DFT results

r2SCAN gives V3CrIr4 [Cmmm, No. 65] a D_calc of 14.77 g cm⁻³, an energy above the convex hull of competing phases of 24 meV/atom, a cohesive energy per atom of 6.24 eV atom⁻¹ and a DOS(EF) of 0.71 per eV per atom.

r²SCAN+rVV10 gives Sc6ReO12 [R-3, No. 148] a D_calc of 5.05 g cm⁻³, an energy above the convex hull of competing phases of 4 meV/atom and a cohesive energy per atom of 7.01 eV atom⁻¹.

r2SCAN gives Y15MoPt16P16 [Fmm2, No. 42] (spin-unpolarized) a D_calc of 9.33 g cm⁻³, a cohesive energy per atom of 5.84 eV atom⁻¹ and a DOS(EF) of 0.402 per eV per atom.

r²SCAN+rVV10 predicts that monoclinic CoAs2 has a D_calc of 7.62 g cm⁻³, an energy above the convex hull of competing phases of -30 meV/atom and a cohesive energy per atom of 4.01 eV atom⁻¹. In the lab, it shows a density of 7.2 g/cm³.

r2SCAN predicts that ZrTi2N [P6_3/mmc, No. 194] has a D_calc of 5.55 g cm⁻³, an energy above the convex hull of competing phases of 113 meV/atom, a cohesive energy per atom of 5.95 eV atom⁻¹ and a DOS(EF) of 1.06 per eV per atom.

r²SCAN+rVV10 gives CoTaO4 [I4_1md, No. 109] (spin-unpolarized) a D_calc of 8.28 g cm⁻³ and a cohesive energy per atom of 6.46 eV atom⁻¹.

r²SCAN+U gives NaGdTiO4 [Pbcm] a D_calc of 5.47 g cm⁻³ and an energy above the convex hull of competing phases of 15 meV/atom.

r²SCAN+rVV10 predicts that Mg8HgZn3Te12 [P1, No. 1] has a D_calc of 4.57 g cm⁻³, an energy above the convex hull of competing phases of 14 meV/atom and a cohesive energy per atom of 2.92 eV atom⁻¹.